Calculated properties

Task: estimate the r²SCAN result for a complex of Hf-site Si and Hf-site Sr in monoclinic HfO₂ (charge state -2) (remark: such values missed their lab check, which had only other elements).
Answer: initial-state ΔBE(Hf 4f) vs. defect-free crystal (single atom at r = 3.8 Å from defect center) -0.85 eV and initial-state ΔBE(Hf 4f) vs. defect-free crystal (single atom at r = 4.5 Å from defect center) -0.37 eV

Task: estimate the r²SCAN result for La on Hf's site next to interstitial H in HfZrO4 (Pc) (polar orthorhombic phase, Hf and Zr in alternate (001) planes, charge -2) (remark: such values missed their lab check, which had only other elements; the frozen core may make Hf's shifts 10 to 20% too large).
Answer: initial-state ΔBE(Hf 4f) vs. defect-free crystal (single atom at r = 2.7 Å from defect center) -0.16 eV

Q: What does r²SCAN give for a complex of Si-site P and Hf-site Ti in hafnon (HfSiO₄) (charge state +1) (remark: such values missed their lab check, which had only other elements)?
A: The initial-state ΔBE(Hf 4f) vs. defect-free crystal (single atom at r = 4.6 Å from defect center) is 0.41 eV.